crystal; case; method; remark; result
clean Si(001)-(2×1) surface, εxx = εyy = +1.5%; "reaction Ge (second layer) + Si (top layer) → Ge (top layer) + Si (second layer) (direct exchange between the top two layers; the two bonded atoms swap places directly, with no adatom or vacancy to help), 2.44 nm² cell"; transition-state theory on rev-vdW-DF2//r2SCAN+rVV10; "not checked against measurements; a bare dimer is flat rather than buckled in some state; a higher saddle may lie on the way; its electronic state is in doubt; on this stretched face a flat dimer may be lower"; "common logarithm of the reaction rate constant over the barrier (s⁻¹) at T = 400 °C 1.7; common logarithm of the reaction rate constant over the barrier (s⁻¹) at T = 600 °C 4.4; common logarithm of the reaction rate constant over the barrier (s⁻¹) at T = 800 °C 6.1; common logarithm of the reaction rate constant over the barrier (s⁻¹) at T = 1000 °C 7.3"
Si(110), with one H on each top Si atom; etch step (*Si)(*SiH)2SiH + HF(g) + NH3(g) → (*Si)(*SiH)2SiF + H2(g) + NH3(g) (HF replacing H, with NH3 as the proton's relay), 1.25 nm² cell; transition-state theory on HSE06-D3(BJ)//r2SCAN+rVV10; r2SCAN+rVV10 missed its lab check on barriers; "log10 of the forward rate constant (s⁻¹) at 25 °C, starting from the adsorbed reactant -4.5; log10 of the forward rate constant (s⁻¹) at 250 °C, starting from the adsorbed reactant 2.0; log10 of the forward rate constant (s⁻¹) at 600 °C, starting from the adsorbed reactant 5.5"
α-cristobalite SiO2(101) with 4.9 single silanols per nm²; "reaction Hf-O-H* + Ti(OMe)4 → Hf-O-Ti(OMe)3* + MeOH (next cycle's ligand exchange; following O-H* + HfCl4 → O-HfCl3* + HCl and then O-HfCl3* + H2O → O-HfCl2(OH)* + HCl and then O-HfCl2(OH)* + H2O → O-HfCl(OH)2* + HCl and then O-HfCl(OH)2* + H2O → O-Hf(OH)3* + HCl; the grafted Hf is bonded to one O and one OH of the surface), 1.63 nm² cell"; transition-state theory on rev-vdW-DF2//r2SCAN+rVV10; "r2SCAN+rVV10 missed its lab check on barriers; the products lie above the transition state"; "base-10 logarithm of the rate constant (s⁻¹) at 100 °C, with the adsorbed state as the initial state 2.8; base-10 logarithm of the rate constant (s⁻¹) at 200 °C, with the adsorbed state as the initial state 4.8; base-10 logarithm of the rate constant (s⁻¹) at 300 °C, with the adsorbed state as the initial state 6.2; base-10 logarithm of the rate constant (s⁻¹) at 400 °C, with the adsorbed state as the initial state 7.1"
(111)-oriented germanium in which every top surface atom carries one H atom; etch step (*Ge)3GeH + HF(g) + H2O(g) → (*Ge)2GeHF + *GeH + H2O(g) (HF breaking the Ge-Ge back bond, with H2O as the proton's relay), 1.25 nm² cell; transition-state theory on HSE06-D3(BJ)//r2SCAN+rVV10 with a ωB97M-V cluster correction; r2SCAN+rVV10 missed its lab check on barriers; "log10 of the forward rate constant (s⁻¹) at 25 °C, starting from the adsorbed reactant -29.8; log10 of the forward rate constant (s⁻¹) at 250 °C, starting from the adsorbed reactant -12.2; log10 of the forward rate constant (s⁻¹) at 600 °C, starting from the adsorbed reactant -2.8"
β-Si3N4(0001) with 6.0 NH2 and 6.0 NH per nm²; etch step (*N)2(*NH)SiH + HF(g) + H2O(g) → (*N)2(*NH)SiF + H2(g) + H2O(g) (HF replacing H, with H2O as the proton's relay), 1.50 nm² cell; transition-state theory on r2SCAN+rVV10; "this method missed its lab check on barriers; a higher saddle may lie on the way"; "log10 of the forward rate constant (s⁻¹) at 25 °C, starting from the adsorbed reactant -18.5; log10 of the forward rate constant (s⁻¹) at 250 °C, starting from the adsorbed reactant -5.2; log10 of the forward rate constant (s⁻¹) at 600 °C, starting from the adsorbed reactant 1.9"